{"compound": "Sn3CuAu2", "space_group": "P312", "method": "SCAN+rVV10", "density of states within about 0.4 eV of the Fermi level [states/eV per atom]": 0.358}
{"compound": "A15 SnV3", "system": "substitutional antimony impurity at the tin site (Sb_{Sn}), 1 out of 8", "method": "r2SCAN", "density of states within about 0.4 eV of the Fermi level [states/eV per atom]": 1.208}
{"compound": "ordered W0.25Mo0.75P1.5As0.5", "space_group": "Cm", "system": "substitutional tellurium impurity at the phosphorus site (Te_{P}) (site 2 of 6), 1 out of 18", "method": "SOGGA", "density of states within about 0.4 eV of the Fermi level [states/eV per atom]": 0.212}
{"compound": "Au2Zn2In", "space_group": "I4/mmm", "method": "TM", "density of states within about 0.4 eV of the Fermi level [states/eV per atom]": 0.329}